Relaxed structures from a DFT study of these cases:
- a 2-atom Zn cluster on hydroxylated α-Al2O3(0001), with 15.3 bridging OH per nm²
- a single Zn adatom on hydroxylated α-Al2O3(0001), with 15.3 bridging OH per nm²
- a 3-atom Zn cluster on hydroxylated α-Al2O3(0001), with 15.3 bridging OH per nm²
- a 4-atom Zn cluster on hydroxylated α-Al2O3(0001), with 15.3 bridging OH per nm²
- a 5-atom Zn cluster on hydroxylated α-Al2O3(0001), with 15.3 bridging OH per nm²
- a 6-atom Zn cluster on hydroxylated α-Al2O3(0001), with 15.3 bridging OH per nm²

They can include metastable forms and reference structures, such as a clean host or a free molecule. Learned potentials proposed many of the starting structures, and made any amorphous part.

A slab (Al49H21O84Zn6), relaxed in r2SCAN+rVV10 with the first 35 atoms held:
160
Lattice="12.5758 0 0 -6.2879 10.891 0 0 0 26" pbc="T T F"
Al 0.001 0 2
Al 8.085 1.556 2
Al 3.594 3.112 2
Al -0.897 4.668 2
Al 7.187 6.224 2
Al 2.696 7.78 2
Al -1.796 9.336 2
O 11.002 0.59 2.137
O 1.299 1.069 2.137
O 3.871 1.453 2.137
O 6.511 2.146 2.137
O 9.383 2.625 2.137
O -0.621 3.009 2.137
O 2.019 3.702 2.137
O 4.892 4.181 2.137
O 7.464 4.565 2.137
O -2.472 5.258 2.137
O 0.401 5.737 2.137
O 2.972 6.121 2.137
O 5.612 6.814 2.137
O -4.091 7.293 2.137
O -1.519 7.677 2.137
O 1.121 8.369 2.137
O 3.994 8.848 2.137
O 6.565 9.233 2.137
O -3.37 9.925 2.137
O -0.498 10.404 2.137
O 2.074 10.788 2.137
Al 5.39 1.038 3.002
Al 0.899 2.594 3.002
Al 8.984 4.149 3.002
Al 4.492 5.705 3.002
Al 0.001 7.261 3.002
Al -4.49 8.817 3.002
Al 3.594 10.373 3.002
Al 2.697 0.519 3.28
Al 10.78 2.076 3.278
Al 6.288 3.631 3.279
Al 1.797 5.188 3.281
Al -2.693 6.743 3.28
Al 5.39 8.297 3.281
Al 0.898 9.852 3.281
O 4.277 0.063 4.279
O 6.789 0.562 4.275
O 9.599 0.933 4.278
O -0.215 1.618 4.279
O 2.297 2.115 4.278
O 5.104 2.489 4.277
O 7.868 3.176 4.273
O 10.383 3.671 4.275
O 0.61 4.042 4.277
O 3.377 4.73 4.277
O 5.892 5.229 4.275
O 8.695 5.6 4.278
O -1.113 6.288 4.277
O 1.401 6.784 4.276
O 4.206 7.158 4.277
O 6.972 7.844 4.279
O -3.091 8.339 4.277
O -0.285 8.712 4.276
O 2.482 9.399 4.279
O 4.993 9.898 4.278
O -4.775 10.269 4.277
Al 8.084 1.556 5.139
Al -6.284 10.889 5.142
Al 3.594 3.11 5.152
Al -0.898 4.669 5.152
Al 7.184 6.224 5.153
Al 2.695 7.778 5.155
Al -1.792 9.333 5.156
Al 5.387 1.036 5.614
Al 0.899 2.594 5.608
Al 8.979 4.156 5.604
Al 4.487 5.708 5.611
Al 0 7.26 5.614
Al -4.488 8.813 5.612
Al 3.592 10.371 5.613
O 9.188 2.518 6.45
O 8.356 0.117 6.455
O 11.193 0.483 6.479
O 1.115 0.963 6.473
O 3.871 1.677 6.467
O 6.691 2.042 6.472
O -0.624 3.219 6.465
O 2.201 3.588 6.466
O 4.703 4.076 6.461
O 7.461 4.779 6.47
O -2.286 5.148 6.455
O 0.217 5.626 6.466
O 2.974 6.344 6.467
O 5.796 6.702 6.463
O 8.3 7.183 6.466
O -1.518 7.897 6.466
O 1.304 8.258 6.466
O 3.812 8.746 6.468
O 6.562 9.45 6.459
O -3.185 9.812 6.466
O -0.681 10.298 6.465
Al 2.711 0.515 7.397
Al 10.761 2.084 7.367
Al 6.272 3.635 7.386
Al 1.8 5.185 7.399
Al -2.689 6.738 7.394
Al 5.388 8.291 7.395
Al 0.897 9.847 7.405
Al 8.068 1.549 7.694
Al 3.57 3.132 7.722
Al -0.913 4.691 7.723
Al 7.168 6.244 7.725
Al 2.671 7.799 7.728
Al -1.815 9.351 7.73
Al 6.289 10.882 7.699
O 9.618 1.106 8.545
O 10.511 3.561 8.545
O 6.936 0.457 8.593
O -0.354 1.554 8.639
O 2.44 2.005 8.602
H 0.395 2.185 8.578
O 5.114 2.67 8.579
O 7.707 3.098 8.637
H 8.451 3.731 8.572
O 0.62 4.2 8.564
O 3.17 4.651 8.623
O 6.032 5.115 8.587
H 3.917 5.271 8.649
O 8.706 5.759 8.563
O -1.323 6.203 8.624
O 1.541 6.665 8.6
O 4.212 7.335 8.574
O 6.763 7.764 8.622
O -2.948 8.221 8.604
H 7.522 8.37 8.65
O -0.279 8.884 8.577
O 2.267 9.317 8.62
O 5.158 9.798 8.623
O -4.757 10.432 8.561
O -2.218 10.874 8.625
H 4.825 0.593 8.667
H -0.573 6.819 8.664
H 3.01 9.939 8.677
H 7.229 0.238 9.488
H 9.703 1.329 9.483
H 2.771 1.752 9.467
H 5.213 2.938 9.497
H -1.934 3.4 9.49
H 0.77 4.382 9.493
H 6.288 4.921 9.495
H 8.874 5.957 9.485
H 1.87 6.404 9.463
H 4.368 7.575 9.487
H -2.595 7.952 9.455
H -0.096 9.122 9.487
H 5.531 9.499 9.458
H -4.558 10.594 9.484
Zn -0.738 1.451 10.667
Zn 7.584 3.015 10.87
Zn 8.355 0.697 11.842
Zn 9.914 2.866 11.912
Zn -0.27 2.925 12.681
Zn 10.975 0.781 12.91

A slab (Al49H21O84Zn6), relaxed in r2SCAN+rVV10 with the first 35 atoms held:
160
Lattice="12.5758 0 0 -6.2879 10.891 0 0 0 26" pbc="T T F"
Al 0.001 0 2
Al 8.085 1.556 2
Al 3.594 3.112 2
Al -0.897 4.668 2
Al 7.187 6.224 2
Al 2.696 7.78 2
Al -1.796 9.336 2
O 11.002 0.59 2.137
O 1.299 1.069 2.137
O 3.871 1.453 2.137
O 6.511 2.146 2.137
O 9.383 2.625 2.137
O -0.621 3.009 2.137
O 2.019 3.702 2.137
O 4.892 4.181 2.137
O 7.464 4.565 2.137
O -2.472 5.258 2.137
O 0.401 5.737 2.137
O 2.972 6.121 2.137
O 5.612 6.814 2.137
O -4.091 7.293 2.137
O -1.519 7.677 2.137
O 1.121 8.369 2.137
O 3.994 8.848 2.137
O 6.565 9.233 2.137
O -3.37 9.925 2.137
O -0.498 10.404 2.137
O 2.074 10.788 2.137
Al 5.39 1.038 3.002
Al 0.899 2.594 3.002
Al 8.984 4.149 3.002
Al 4.492 5.705 3.002
Al 0.001 7.261 3.002
Al -4.49 8.817 3.002
Al 3.594 10.373 3.002
Al 2.695 0.519 3.281
Al 10.78 2.075 3.282
Al 6.289 3.631 3.281
Al 1.797 5.185 3.281
Al -2.694 6.742 3.282
Al 5.392 8.299 3.281
Al 0.898 9.855 3.28
O 4.275 0.067 4.278
O 6.789 0.559 4.278
O 9.595 0.931 4.281
O -0.217 1.622 4.281
O 2.296 2.115 4.278
O 5.106 2.489 4.279
O 7.869 3.178 4.28
O 10.382 3.67 4.28
O 0.615 4.046 4.28
O 3.377 4.734 4.281
O 5.891 5.226 4.278
O 8.701 5.599 4.28
O -1.113 6.29 4.283
O 1.398 6.785 4.282
O 4.21 7.156 4.278
O 6.971 7.844 4.281
O -3.092 8.337 4.277
O -0.28 8.712 4.283
O 2.477 9.401 4.283
O 4.99 9.893 4.279
O -4.775 10.267 4.278
Al 2.699 7.778 5.138
Al -1.798 9.335 5.146
Al 8.084 1.557 5.152
Al 3.593 3.111 5.153
Al -0.897 4.666 5.156
Al 7.191 6.221 5.154
Al -6.286 10.89 5.153
Al 5.384 1.044 5.61
Al 0.894 2.592 5.614
Al 8.983 4.149 5.616
Al 4.496 5.701 5.61
Al -0.004 7.262 5.616
Al -4.495 8.815 5.613
Al 3.593 10.376 5.61
O 8.357 0.11 6.472
O 11.187 0.478 6.465
O 1.112 0.961 6.464
O 3.866 1.678 6.463
O 6.698 2.035 6.463
O 9.199 2.514 6.466
O -0.622 3.235 6.466
O 2.202 3.589 6.468
O 4.706 4.073 6.466
O 7.463 4.787 6.465
O -2.285 5.146 6.47
O 0.217 5.635 6.471
O 2.967 6.341 6.455
O 5.8 6.701 6.463
O 8.302 7.186 6.466
O -1.519 7.902 6.467
O 1.304 8.262 6.492
O 3.805 8.74 6.467
O 6.562 9.456 6.46
O -3.188 9.813 6.462
O -0.689 10.3 6.455
Al 2.692 0.517 7.393
Al 10.786 2.072 7.398
Al 6.29 3.628 7.394
Al 1.794 5.178 7.389
Al -2.694 6.739 7.399
Al 5.405 8.296 7.392
Al 0.874 9.866 7.375
Al 12.555 0.019 7.728
Al 8.072 1.582 7.726
Al 3.571 3.128 7.726
Al -0.922 4.685 7.731
Al 7.168 6.241 7.726
Al 2.701 7.768 7.691
Al -1.828 9.351 7.712
O 6.931 0.449 8.581
H 4.811 0.613 8.637
O 9.608 1.086 8.564
O -0.423 1.539 8.626
O 2.44 2 8.605
O 5.111 2.654 8.571
O 7.66 3.095 8.63
O -2.051 3.552 8.606
O 0.623 4.229 8.578
O 3.171 4.657 8.621
O 6.036 5.111 8.607
H 3.935 5.261 8.642
O 8.707 5.767 8.573
O -1.324 6.208 8.63
O 1.575 6.687 8.634
O 4.229 7.318 8.557
O 6.764 7.764 8.621
O -2.942 8.224 8.61
O -0.276 8.909 8.592
O 2.334 9.33 8.632
O 5.124 9.781 8.592
H 3.087 9.963 8.588
O -4.769 10.43 8.565
O -2.219 10.875 8.617
H 0.332 2.151 8.664
H 8.412 3.712 8.666
H -0.576 6.825 8.681
H 7.513 8.383 8.664
H 1.984 6.339 9.434
H 7.14 0.293 9.507
H 9.774 1.275 9.49
H 2.798 1.728 9.454
H 5.272 2.904 9.481
H -1.707 3.28 9.461
H 0.769 4.478 9.491
H 6.405 4.844 9.452
H 8.875 6.011 9.483
H 4.442 7.486 9.479
H -2.579 7.971 9.463
H -0.292 9.283 9.483
H 5.431 9.528 9.469
H -4.604 10.644 9.483
Zn 1.983 8.982 10.607
Zn 0.176 7.184 11.824
Zn 4.383 8.829 12.004
Zn -0.191 9.766 12.09
Zn 9.195 0.114 12.158
Zn 1.925 8.754 13.179

A slab (Al49H21O84Zn6), relaxed in r2SCAN+rVV10 with the first 35 atoms held:
160
Lattice="12.5758 0 0 -6.2879 10.891 0 0 0 26" pbc="T T F"
Al 0.001 0 2
Al 8.085 1.556 2
Al 3.594 3.112 2
Al -0.897 4.668 2
Al 7.187 6.224 2
Al 2.696 7.78 2
Al -1.796 9.336 2
O 11.002 0.59 2.137
O 1.299 1.069 2.137
O 3.871 1.453 2.137
O 6.511 2.146 2.137
O 9.383 2.625 2.137
O -0.621 3.009 2.137
O 2.019 3.702 2.137
O 4.892 4.181 2.137
O 7.464 4.565 2.137
O -2.472 5.258 2.137
O 0.401 5.737 2.137
O 2.972 6.121 2.137
O 5.612 6.814 2.137
O -4.091 7.293 2.137
O -1.519 7.677 2.137
O 1.121 8.369 2.137
O 3.994 8.848 2.137
O 6.565 9.233 2.137
O -3.37 9.925 2.137
O -0.498 10.404 2.137
O 2.074 10.788 2.137
Al 5.39 1.038 3.002
Al 0.899 2.594 3.002
Al 8.984 4.149 3.002
Al 4.492 5.705 3.002
Al 0.001 7.261 3.002
Al -4.49 8.817 3.002
Al 3.594 10.373 3.002
Al 2.695 0.52 3.281
Al 10.779 2.075 3.281
Al 6.289 3.63 3.282
Al 1.798 5.187 3.281
Al -2.694 6.742 3.279
Al 5.389 8.299 3.281
Al 0.9 9.854 3.28
O 4.274 0.065 4.28
O 6.787 0.559 4.278
O 9.596 0.932 4.277
O -0.216 1.622 4.277
O 2.299 2.115 4.278
O 5.104 2.487 4.281
O 7.869 3.176 4.279
O 10.382 3.672 4.277
O 0.615 4.045 4.278
O 3.379 4.733 4.281
O 5.889 5.229 4.278
O 8.7 5.602 4.278
O -1.112 6.289 4.279
O 1.4 6.782 4.278
O 4.209 7.155 4.281
O 6.97 7.844 4.28
O -3.093 8.34 4.28
O -0.284 8.711 4.277
O 2.48 9.4 4.278
O 4.993 9.894 4.277
O -4.775 10.266 4.282
Al 12.573 0.002 5.15
Al -0.896 4.666 5.148
Al 7.186 6.221 5.144
Al -1.793 9.335 5.143
Al 8.085 1.554 5.154
Al 3.594 3.113 5.157
Al 2.697 7.778 5.153
Al 5.389 1.038 5.611
Al 0.897 2.596 5.612
Al 8.981 4.147 5.612
Al 4.489 5.705 5.618
Al 0.005 7.258 5.609
Al -4.495 8.821 5.611
Al 3.589 10.374 5.612
O 7.453 4.785 6.449
O 8.36 0.12 6.463
O 11.186 0.477 6.462
O 1.109 0.961 6.456
O 3.87 1.669 6.474
O 6.694 2.031 6.466
O 9.197 2.519 6.466
O -0.624 3.231 6.462
O 2.207 3.59 6.467
O 4.708 4.073 6.47
O -2.279 5.149 6.462
O 0.215 5.63 6.471
O 2.973 6.344 6.469
O 5.797 6.706 6.481
O 8.295 7.188 6.465
O -1.524 7.891 6.458
O 1.309 8.256 6.459
O 3.808 8.742 6.464
O 6.562 9.448 6.47
O -3.182 9.817 6.478
O -0.686 10.295 6.466
Al 2.681 0.526 7.386
Al 10.778 2.071 7.396
Al 6.292 3.624 7.397
Al 1.804 5.183 7.403
Al -2.699 6.739 7.375
Al 5.377 8.303 7.393
Al 0.909 9.848 7.394
Al 12.553 0.022 7.721
Al 8.062 1.569 7.728
Al 3.577 3.134 7.734
Al -0.91 4.674 7.714
Al 7.174 6.22 7.708
Al 2.674 7.797 7.724
Al -1.799 9.337 7.704
O 8.727 5.765 8.516
O -0.266 8.866 8.542
O 6.922 0.442 8.593
H 4.876 0.613 8.586
O 9.604 1.101 8.568
O -0.428 1.541 8.618
O 2.435 2.002 8.583
H 0.319 2.162 8.65
O 5.117 2.655 8.572
O 7.661 3.092 8.62
O -2.052 3.569 8.602
H 8.424 3.692 8.645
O 0.623 4.21 8.569
O 3.168 4.651 8.631
O 6.051 5.118 8.613
O -1.296 6.219 8.638
O 1.537 6.673 8.596
H -0.536 6.833 8.609
O 4.219 7.335 8.581
O 6.807 7.766 8.643
O -2.95 8.237 8.591
H 7.554 8.395 8.595
O 2.273 9.318 8.619
O 5.143 9.781 8.597
O -4.76 10.447 8.557
O -2.169 10.884 8.645
H 3.914 5.27 8.681
H 3.019 9.94 8.653
H 7.216 0.179 9.469
H 9.77 1.321 9.484
H 2.656 1.796 9.497
H 5.283 2.875 9.489
H -1.722 3.317 9.469
H 0.781 4.421 9.491
H 6.399 4.864 9.473
H 8.89 5.755 9.468
H 1.834 6.437 9.478
H 4.319 7.609 9.497
H -2.64 7.937 9.452
H -0.1 9.009 9.48
H 5.43 9.587 9.496
H -4.667 10.672 9.492
Zn 6.658 7.568 10.905
Zn -2.267 10.719 10.855
Zn -1.337 5.992 11.07
Zn -4.235 9.332 11.582
Zn -3.729 6.615 11.654
Zn -1.494 8.469 11.67

A slab (Al49H21O84Zn6), relaxed in r2SCAN+rVV10 with the first 35 atoms held:
160
Lattice="12.5758 0 0 -6.2879 10.891 0 0 0 26" pbc="T T F"
Al 0.001 0 2
Al 8.085 1.556 2
Al 3.594 3.112 2
Al -0.897 4.668 2
Al 7.187 6.224 2
Al 2.696 7.78 2
Al -1.796 9.336 2
O 11.002 0.59 2.137
O 1.299 1.069 2.137
O 3.871 1.453 2.137
O 6.511 2.146 2.137
O 9.383 2.625 2.137
O -0.621 3.009 2.137
O 2.019 3.702 2.137
O 4.892 4.181 2.137
O 7.464 4.565 2.137
O -2.472 5.258 2.137
O 0.401 5.737 2.137
O 2.972 6.121 2.137
O 5.612 6.814 2.137
O -4.091 7.293 2.137
O -1.519 7.677 2.137
O 1.121 8.369 2.137
O 3.994 8.848 2.137
O 6.565 9.233 2.137
O -3.37 9.925 2.137
O -0.498 10.404 2.137
O 2.074 10.788 2.137
Al 5.39 1.038 3.002
Al 0.899 2.594 3.002
Al 8.984 4.149 3.002
Al 4.492 5.705 3.002
Al 0.001 7.261 3.002
Al -4.49 8.817 3.002
Al 3.594 10.373 3.002
Al 2.695 0.52 3.28
Al 10.78 2.075 3.282
Al 6.289 3.631 3.282
Al 1.798 5.186 3.281
Al -2.695 6.742 3.281
Al 5.391 8.298 3.28
Al 0.899 9.855 3.28
O 4.276 0.067 4.277
O 6.789 0.557 4.278
O 9.596 0.932 4.28
O -0.217 1.622 4.281
O 2.297 2.114 4.279
O 5.105 2.488 4.279
O 7.87 3.178 4.28
O 10.382 3.672 4.281
O 0.615 4.046 4.279
O 3.378 4.733 4.28
O 5.891 5.225 4.278
O 8.701 5.599 4.28
O -1.114 6.289 4.283
O 1.397 6.784 4.281
O 4.209 7.156 4.277
O 6.97 7.845 4.278
O -3.091 8.338 4.278
O -0.283 8.711 4.282
O 2.478 9.399 4.281
O 4.991 9.893 4.279
O -4.775 10.268 4.278
Al -0.896 4.666 5.148
Al 2.7 7.777 5.146
Al -1.798 9.338 5.142
Al 8.085 1.556 5.152
Al 3.593 3.11 5.156
Al 7.187 6.222 5.152
Al -6.287 10.89 5.154
Al 5.387 1.043 5.611
Al 0.898 2.592 5.613
Al 8.98 4.149 5.616
Al 4.492 5.7 5.613
Al 0.001 7.262 5.611
Al -4.496 8.819 5.612
Al 3.593 10.374 5.61
O 8.361 0.113 6.468
O 11.185 0.477 6.468
O 1.11 0.961 6.464
O 3.867 1.669 6.469
O 6.7 2.038 6.457
O 9.201 2.518 6.468
O -0.624 3.231 6.462
O 2.204 3.588 6.465
O 4.707 4.069 6.466
O 7.463 4.787 6.467
O -2.287 5.149 6.483
O 0.213 5.632 6.471
O 2.967 6.342 6.455
O 5.795 6.699 6.464
O 8.293 7.182 6.453
O -1.521 7.891 6.469
O 1.306 8.265 6.48
O 3.805 8.742 6.471
O 6.562 9.455 6.464
O -3.182 9.824 6.458
O -0.688 10.296 6.461
Al 2.685 0.52 7.394
Al 10.781 2.069 7.398
Al 6.291 3.627 7.399
Al 1.804 5.178 7.395
Al -2.715 6.742 7.388
Al 5.397 8.294 7.397
Al 0.891 9.862 7.385
Al 12.554 0.018 7.728
Al 8.067 1.581 7.724
Al 3.575 3.128 7.731
Al -0.907 4.668 7.713
Al 7.161 6.238 7.725
Al 2.689 7.78 7.708
Al -1.816 9.343 7.703
O -2.973 8.235 8.54
O 6.923 0.448 8.564
H 4.839 0.613 8.614
O 9.604 1.098 8.568
O -0.424 1.542 8.623
O 2.437 1.999 8.592
O 5.115 2.646 8.564
O 7.659 3.093 8.628
O -2.04 3.565 8.617
O 0.626 4.218 8.573
O 3.17 4.651 8.621
O 6.034 5.11 8.605
O 8.707 5.785 8.585
O -1.284 6.22 8.642
O 1.548 6.678 8.592
H -0.532 6.844 8.594
O 4.22 7.317 8.56
O 6.763 7.764 8.619
H 7.508 8.387 8.639
O -0.274 8.879 8.573
O 2.314 9.327 8.648
O 5.133 9.78 8.604
H 3.06 9.96 8.596
O -4.766 10.44 8.572
O -2.192 10.869 8.642
H 0.331 2.153 8.655
H 8.408 3.709 8.68
H 3.924 5.262 8.66
H 7.131 0.296 9.496
H 9.753 1.302 9.492
H 2.71 1.78 9.49
H 5.288 2.822 9.49
H -1.674 3.273 9.457
H 0.788 4.444 9.492
H 6.38 4.843 9.46
H 8.813 6.061 9.501
H 1.872 6.413 9.461
H 4.391 7.486 9.488
H -2.877 8.075 9.49
H -0.197 9.192 9.481
H 5.471 9.516 9.464
H -4.62 10.653 9.498
Zn -1.436 6.026 10.865
Zn 2.195 9.163 10.88
Zn -2.357 10.782 11.113
Zn 0.595 7.343 11.585
Zn -2.017 8.327 11.641
Zn 0.062 10.24 11.682

A slab (Al49H21O84Zn6), relaxed in r2SCAN+rVV10 with the first 35 atoms held:
160
Lattice="12.5758 0 0 -6.2879 10.891 0 0 0 26" pbc="T T F"
Al 0.001 0 2
Al 8.085 1.556 2
Al 3.594 3.112 2
Al -0.897 4.668 2
Al 7.187 6.224 2
Al 2.696 7.78 2
Al -1.796 9.336 2
O 11.002 0.59 2.137
O 1.299 1.069 2.137
O 3.871 1.453 2.137
O 6.511 2.146 2.137
O 9.383 2.625 2.137
O -0.621 3.009 2.137
O 2.019 3.702 2.137
O 4.892 4.181 2.137
O 7.464 4.565 2.137
O -2.472 5.258 2.137
O 0.401 5.737 2.137
O 2.972 6.121 2.137
O 5.612 6.814 2.137
O -4.091 7.293 2.137
O -1.519 7.677 2.137
O 1.121 8.369 2.137
O 3.994 8.848 2.137
O 6.565 9.233 2.137
O -3.37 9.925 2.137
O -0.498 10.404 2.137
O 2.074 10.788 2.137
Al 5.39 1.038 3.002
Al 0.899 2.594 3.002
Al 8.984 4.149 3.002
Al 4.492 5.705 3.002
Al 0.001 7.261 3.002
Al -4.49 8.817 3.002
Al 3.594 10.373 3.002
Al 2.694 0.52 3.281
Al 10.78 2.075 3.281
Al 6.289 3.631 3.283
Al 1.798 5.187 3.282
Al -2.693 6.741 3.28
Al 5.389 8.298 3.281
Al 0.9 9.854 3.28
O 4.274 0.066 4.282
O 6.787 0.559 4.279
O 9.596 0.933 4.276
O -0.215 1.623 4.275
O 2.299 2.114 4.279
O 5.104 2.488 4.283
O 7.867 3.178 4.282
O 10.381 3.671 4.277
O 0.616 4.045 4.279
O 3.379 4.734 4.282
O 5.891 5.228 4.282
O 8.7 5.602 4.279
O -1.113 6.289 4.28
O 1.401 6.781 4.278
O 4.211 7.155 4.282
O 6.97 7.845 4.283
O -3.094 8.339 4.281
O -0.282 8.713 4.277
O 2.479 9.4 4.279
O 4.993 9.893 4.276
O -4.775 10.266 4.282
Al 12.573 0.002 5.147
Al 7.189 6.223 5.148
Al -1.793 9.334 5.14
Al 8.086 1.554 5.154
Al 3.593 3.113 5.157
Al -0.897 4.665 5.153
Al 2.697 7.778 5.153
Al 5.388 1.039 5.611
Al 0.895 2.598 5.611
Al 8.982 4.147 5.612
Al 4.491 5.705 5.619
Al 0.003 7.256 5.611
Al -4.494 8.82 5.613
Al 3.589 10.374 5.611
O 8.359 0.121 6.463
O 11.187 0.482 6.452
O 1.107 0.961 6.455
O 3.869 1.666 6.477
O 6.693 2.033 6.469
O 9.195 2.518 6.465
O -0.623 3.232 6.462
O 2.208 3.591 6.464
O 4.708 4.072 6.473
O 7.459 4.788 6.462
O -2.287 5.145 6.463
O 0.216 5.629 6.467
O 2.975 6.342 6.472
O 5.797 6.707 6.486
O 8.298 7.188 6.47
O -1.524 7.896 6.452
O 1.306 8.254 6.464
O 3.804 8.738 6.458
O 6.563 9.448 6.47
O -3.183 9.821 6.479
O -0.684 10.297 6.47
Al 2.673 0.527 7.382
Al 10.779 2.072 7.391
Al 6.29 3.625 7.399
Al 1.799 5.182 7.398
Al -2.687 6.732 7.393
Al 5.373 8.304 7.395
Al 0.911 9.85 7.393
Al 12.548 0.019 7.716
Al 8.064 1.575 7.729
Al 3.575 3.132 7.735
Al -0.918 4.684 7.726
Al 7.178 6.225 7.711
Al 2.674 7.794 7.726
Al -1.795 9.328 7.694
O 6.927 0.444 8.602
H 4.883 0.619 8.6
O 9.604 1.097 8.563
O -0.426 1.538 8.617
O 2.436 1.997 8.58
H 0.32 2.16 8.644
O 5.115 2.652 8.574
O 7.661 3.098 8.623
O -2.051 3.556 8.601
O 0.621 4.209 8.571
O 3.167 4.649 8.633
O 6.046 5.122 8.619
O 8.714 5.771 8.565
O -1.322 6.208 8.62
O 1.547 6.667 8.61
O 4.219 7.344 8.596
O 6.81 7.776 8.644
O -2.944 8.237 8.583
H 7.555 8.409 8.59
O -0.268 8.871 8.556
O 2.272 9.321 8.619
O 5.12 9.787 8.561
H 3.022 9.94 8.637
O -4.766 10.446 8.567
O -2.158 10.88 8.646
H 8.418 3.707 8.655
H 3.918 5.265 8.68
H -0.569 6.821 8.656
H 7.267 0.178 9.46
H 9.786 1.299 9.481
H 2.61 1.819 9.512
H 5.27 2.87 9.494
H -1.703 3.288 9.454
H 0.787 4.444 9.484
H 6.411 4.834 9.461
H 8.89 5.962 9.489
H 1.912 6.401 9.458
H 4.318 7.651 9.503
H -2.648 7.986 9.465
H -0.086 9.026 9.484
H 5.291 9.637 9.503
H -4.705 10.701 9.497
Zn -2.507 10.569 10.682
Zn 6.773 7.511 10.856
Zn 6.134 9.765 11.813
Zn -3.81 8.703 11.933
Zn 1.969 0.434 12.262
Zn -2.316 10.296 13.203

A slab (Al49H21O84Zn6), relaxed in r2SCAN+rVV10 with the first 35 atoms held:
160
Lattice="12.5758 0 0 -6.2879 10.891 0 0 0 26" pbc="T T F"
Al 0.001 0 2
Al 8.085 1.556 2
Al 3.594 3.112 2
Al -0.897 4.668 2
Al 7.187 6.224 2
Al 2.696 7.78 2
Al -1.796 9.336 2
O 11.002 0.59 2.137
O 1.299 1.069 2.137
O 3.871 1.453 2.137
O 6.511 2.146 2.137
O 9.383 2.625 2.137
O -0.621 3.009 2.137
O 2.019 3.702 2.137
O 4.892 4.181 2.137
O 7.464 4.565 2.137
O -2.472 5.258 2.137
O 0.401 5.737 2.137
O 2.972 6.121 2.137
O 5.612 6.814 2.137
O -4.091 7.293 2.137
O -1.519 7.677 2.137
O 1.121 8.369 2.137
O 3.994 8.848 2.137
O 6.565 9.233 2.137
O -3.37 9.925 2.137
O -0.498 10.404 2.137
O 2.074 10.788 2.137
Al 5.39 1.038 3.002
Al 0.899 2.594 3.002
Al 8.984 4.149 3.002
Al 4.492 5.705 3.002
Al 0.001 7.261 3.002
Al -4.49 8.817 3.002
Al 3.594 10.373 3.002
Al 2.697 0.519 3.28
Al 10.779 2.076 3.28
Al 6.288 3.631 3.28
Al 1.797 5.187 3.283
Al -2.694 6.742 3.281
Al 5.391 8.297 3.28
Al 0.898 9.854 3.281
O 4.276 0.065 4.279
O 6.789 0.559 4.275
O 9.598 0.931 4.281
O -0.216 1.621 4.282
O 2.295 2.115 4.28
O 5.104 2.488 4.277
O 7.868 3.178 4.275
O 10.384 3.67 4.278
O 0.612 4.043 4.282
O 3.376 4.733 4.28
O 5.889 5.227 4.276
O 8.699 5.6 4.278
O -1.112 6.289 4.281
O 1.399 6.784 4.282
O 4.207 7.157 4.278
O 6.972 7.845 4.279
O -3.09 8.339 4.277
O -0.281 8.711 4.281
O 2.479 9.4 4.281
O 4.991 9.896 4.28
O -4.773 10.269 4.277
Al 8.082 1.558 5.145
Al 2.697 7.779 5.15
Al -6.284 10.889 5.14
Al 3.594 3.111 5.155
Al -0.899 4.669 5.156
Al 7.186 6.222 5.153
Al -1.794 9.333 5.153
Al 5.385 1.039 5.611
Al 0.897 2.595 5.612
Al 8.978 4.156 5.61
Al 4.49 5.703 5.612
Al 0 7.26 5.618
Al -4.487 8.812 5.611
Al 3.591 10.375 5.611
O 8.357 0.114 6.466
O 11.191 0.485 6.479
O 1.112 0.961 6.472
O 3.868 1.677 6.465
O 6.693 2.036 6.458
O 9.189 2.519 6.452
O -0.622 3.222 6.478
O 2.201 3.588 6.47
O 4.703 4.074 6.465
O 7.461 4.788 6.463
O -2.284 5.146 6.464
O 0.217 5.628 6.473
O 2.97 6.344 6.464
O 5.797 6.7 6.462
O 8.301 7.185 6.466
O -1.517 7.899 6.469
O 1.308 8.26 6.483
O 3.806 8.745 6.469
O 6.563 9.453 6.453
O -3.184 9.811 6.464
O -0.686 10.298 6.463
Al 2.708 0.516 7.394
Al 10.756 2.083 7.376
Al 6.286 3.63 7.393
Al 1.799 5.182 7.401
Al -2.692 6.738 7.396
Al 5.394 8.287 7.391
Al 0.886 9.859 7.389
Al 8.054 1.578 7.713
Al 3.571 3.132 7.728
Al -0.916 4.688 7.735
Al 7.166 6.241 7.726
Al 2.688 7.78 7.716
Al -1.816 9.351 7.726
Al 6.291 10.881 7.694
O 9.606 1.109 8.547
O 6.926 0.451 8.584
H 4.82 0.604 8.648
O 2.434 2.001 8.602
H 0.385 2.17 8.618
O 5.111 2.655 8.568
O 7.657 3.095 8.617
O 10.519 3.552 8.577
H 8.402 3.719 8.645
O 0.624 4.208 8.575
O 3.17 4.654 8.624
O 6.031 5.114 8.598
O 8.706 5.766 8.569
O -1.324 6.205 8.632
O 1.555 6.678 8.621
O 4.224 7.332 8.567
O 6.764 7.768 8.613
O -2.943 8.223 8.609
H 7.52 8.377 8.648
O -0.268 8.892 8.58
O 2.319 9.337 8.637
O 5.145 9.795 8.594
H 3.073 9.959 8.575
O -4.756 10.427 8.556
O -2.217 10.876 8.621
O -0.367 1.54 8.651
H 3.925 5.266 8.66
H -0.573 6.819 8.677
H 7.172 0.265 9.498
H 9.668 1.325 9.488
H 2.769 1.739 9.463
H 5.281 2.883 9.481
H -1.896 3.384 9.512
H 0.777 4.424 9.496
H 6.368 4.863 9.461
H 8.869 5.996 9.484
H 1.924 6.395 9.463
H 4.382 7.537 9.496
H -2.585 7.955 9.458
H -0.155 9.155 9.499
H 5.45 9.48 9.455
H -4.566 10.571 9.483
Zn 11.829 1.154 10.654
Zn 2.159 9.338 10.871
Zn 9.545 0.507 11.945
Zn 4.499 9.054 11.893
Zn 10.841 2.605 12.526
Zn 11.899 0.403 13.025
